Computed values

Crystal  Symmetry  Functional  Lowest ω$_{opt}$(Γ) (< 0 if imaginary) [cm-1]
CaPt2AlSi  P4/nmm  r2SCAN meta-GGA  59.36
tetragonal Ni$_{9}$ZnSn$_{2}$  P4/mmm  PET-OMat-S (machine-learned potential)  89.94
trigonal AgCu$_{2}$Al$_{3}$  P-3m1  MACE-MPA-0 (machine-learned potential)  44.47
triclinic Au$_{2}$Ag$_{4}$Sn$_{3}$  P-1  PET-OMAD-S (machine-learned potential)  33.85